First-principles data

Tc2LaC2 [Fddd] by r2SCAN -> reflectance at a wavelength of 450 nm 44 %, reflectance at a wavelength of 550 nm 46 %, reflectance at a wavelength of 633 nm 54 %, reflectance at a wavelength of 650 nm 53 %
YNd2Tl3Te6 [C2/m] by r2SCAN+rVV10 shifted to the HSE06 gap -> n∞ 3.00, clamped-ion dielectric permittivity ε(∞) 8.97, refractive index at 589 nm 3.53, optical birefringence (λ → ∞) 0.035, optical anisotropy Δn (589 nm) 0.030, photon energy hν at the 1 per micron onset of direct absorption 2.23 eV
inverse Heusler GaNiMn2 [F-43m] by r2SCAN -> reflectance at a wavelength of 450 nm 45 %, reflectance at a wavelength of 550 nm 41 %, reflectance at a wavelength of 633 nm 44 %, reflectance at a wavelength of 650 nm 43 %
GaZn3Pt4Y2 [P-4m2] by r2SCAN -> ε2 at 3 eV excluding the intraband (Drude) term 8.3, ε2 at 5 eV excluding the intraband (Drude) term 6.0
C9H7NO4Zn [C2/c] by r2SCAN+rVV10 -> average Bader volume of N 11.7 Å^3, average Bader volume of H 5.9 Å^3, average Bader volume of Zn 9.6 Å^3, average Bader volume of C 8.2 Å^3, average Bader volume of O 14.6 Å^3
VAc3N5 [I4/mcm] by r2SCAN -> dNN(V–N) 1.80 Å, dNN(Ac–N) 2.59 Å
Y8Ge3Te4Se [R-3m] by r2SCAN+rVV10 -> average Y Bader charge 1.72 e, average Ge Bader charge -2.16 e, average Te Bader charge -1.43 e, average Se Bader charge -1.56 e
Zn3Ni12Mo [P4/mmm] by r2SCAN -> Mo-4d N(EF) per eV per Mo atom 0.70, Ni-3d N(EF) per eV per Ni atom 0.62, Zn-3d N(EF) per eV per Zn atom 0.016
ZnCu2Pd [I-4m2] by r2SCAN -> spectral extent of optical hyperbolicity 0.00 eV, mean imaginary part of the interband dielectric function from 800 to 2500 nm 17
SrTmCuSe3 [Cmcm] by r2SCAN (remark: 4f levels left out) -> distance to the convex hull 0.0 meV per atom, calculated density 6.44 g/cc
SnPd2Mg [Fm-3m] by r2SCAN -> B0 127 GPa
SnRh2Sb [Pmc21] by r2SCAN -> ε1 at 633 nm 5.0, imaginary part of the dielectric function at 633 nm 23
Be12Mo [I4/mmm] by r2SCAN -> average Bader volume of Mo 18.2 Å^3, average Bader volume of Be 3.8 Å^3
InTlRh2Li4 [P-4m2] by r2SCAN -> formation energy from the elements -0.33 eV atom⁻¹
ScY2Te [Amm2] by r2SCAN+rVV10 -> density of states at the Fermi level 0.41 per eV per atom
ZnCo6Zr5 [Immm] by r2SCAN -> average Bader volume of Zr 13.8 Å^3, average Bader volume of Co 17.3 Å^3, average Bader volume of Zn 14.9 Å^3
NiCoHfMg [F-43m] by r2SCAN -> density of states at the Fermi level 0.40 per eV per atom
Rh2SnGe [Pmmn] by r2SCAN -> average Bader volume of Rh 18.0 Å^3, average Bader volume of Sn 19.0 Å^3, average Bader volume of Ge 13.7 Å^3
La4Sb2PN2 [C2/m] by r2SCAN+rVV10 -> C44 33.5 GPa, C55 13.1 GPa, C66 36.6 GPa, C15 8.7 GPa, C25 0.1 GPa, C35 3.0 GPa
Ni2NbAl [Fm-3m] by r2SCAN -> dNN(Ni–Al) 2.58 Å, dNN(Ni–Nb) 2.58 Å
UCoO4 [Imma] by HSE06 -> calculated bandgap 2.87 eV
Cu3Zr2 [P4/nmm] by r2SCAN -> reflectance at a wavelength of 450 nm 54 %, reflectance at a wavelength of 550 nm 55 %, reflectance at a wavelength of 633 nm 55 %, reflectance at a wavelength of 650 nm 55 %
Hg3BrF [Imm2] by r2SCAN+rVV10 -> distance to the convex hull 103 meV per atom, cohesion energy 1.56 eV atom⁻¹, calculated density 8.74 g/cc, formation energy with SOC -0.629 eV atom⁻¹
Mn2CoO6 [C2/m] by HSE06 -> calculated Eg^dir 2.80 eV